Simulation summary

Cs2RbRhO6 (Fm-3m), +2% biaxial strain in the (001) plane
functional: DFT-PBEsol
volume: 19 Å³ per atom

Ga3AlBSb5 (No. 160)
functional: BEEF-vdW
volume: 28 Å³ per atom

LaPd6Pb (P4/mmm)
functional: DFT-r2SCAN
volume: 18 Å³ per atom

CoPt6Sn (No. 123), +2% biaxial strain in the (001) plane
functional: N12
volume: 15 Å³ per atom